4H-carborundum (P6_3mc, hexagonal), Ga-vacancy pair (Ga_Si–V_C), at the h site of Si and the k site of C, spin moment 0 μB in charge state +1 and 1 μB in charge state 0 / DD-r2SCAN + one-dimensional multiphonon theory with HSE06 coupling (remark: from an extrapolated curve; other routes probably dominate; such values missed their lab check badly, and real capture can be far faster) / electron capture cross section by direct multiphonon emission at 300 K for the defect in charge state +1: 1e-19 cm²